formula	symmetry	case	functional	electron work function [eV]	expt.
La3Co4Si4	Immm, no. 71	(107) surface plane	r2SCAN	3.60	-
Tb2Co2In	Cmmm, no. 65	(041) surface plane	r2SCAN	3.61	-
YbAu2In	Fm-3m	(331) surface	r2SCAN+rVV10	3.98	-
Mn (manganese)	P4_132, no. 213	(210) surface plane	r2SCAN	4.06	Mn (I-43m): work function 4 eV
Sc6N5	C2/m	(131) surface	r2SCAN+rVV10	2.59	-
NdMn4Si2	P4_2/mnm, no. 136	(100) surface plane	r2SCAN	4.52	-
Y2Cu2Ag	Cmmm, no. 65	(061) surface plane	r2SCAN+rVV10	3.52	-
NbW2O8	P21/m	(100) surface	r2SCAN+rVV10	5.94	-
SrRhPtSn2	P4/nmm, no. 129	(103) surface plane	r2SCAN	3.99	-
ScHfN2	C2/m, no. 12	(101) surface plane	r2SCAN	1.82	-
Ni5Ge3	C2/c, no. 15	(131) surface plane, spin-restricted	r2SCAN	4.89	-
Pd6Al	R-3m, no. 166	(10-14) surface plane	r2SCAN	4.82	-
Fe2BeSi	I4/mmm	(112) surface	r2SCAN	4.83	-
Ti2RhAl	I4/mmm, no. 139	(101) surface plane	r2SCAN	4.02	-
Pr3TlN	Pm-3m	(211) surface	r2SCAN	2.69	-
CsAu3Si2	Pmmn, no. 59	(101) surface plane	r2SCAN	3.51	-
Y11Pd4Cd9	Cmmm, no. 65	(230) surface plane	r2SCAN	3.60	-
TiNi6Zn5	Cmmm, no. 65	(601) surface plane, spin-restricted	r2SCAN	4.80	-
NiB (nickel monoboride)	Cmcm, no. 63	(111) surface plane, spin-restricted	r2SCAN	5.28	-
beta-copper gallium oxide	-	(100) surface plane	r2SCAN	4.82	-
ScRu2Sb	Fm-3m	(110) surface	r2SCAN	4.03	-
CuAl2-type dimanganese boride	-	(101) surface plane	r2SCAN	4.07	-
Sr2Rh2Ga	C2/c	(20-1) surface	r2SCAN+rVV10	2.97	-
MnSi2	P4/mmm	(001) surface	r2SCAN	4.98	-
PdAu2Te6	P-31m, no. 162	(0001) surface plane	optB86b-vdW	4.98	-
VW	Cmmm	(112) surface	r2SCAN	4.31	-
TiNi6Ge	P4/mmm, no. 123	(112) surface plane, spin-restricted	r2SCAN	4.95	-
MnPd2	Pnma	(001) surface	r2SCAN	4.21	-
Sc4HfN5	Immm, no. 71	(010) surface plane	r2SCAN	2.29	-
ThAs2	Pnma	(210) surface	r2SCAN	3.66	-
TbSnGe	Cmcm	(111) surface	r2SCAN+rVV10	3.92	-
V5CAs3	P6_3/mcm, no. 193	(0001) surface plane	r2SCAN	4.17	-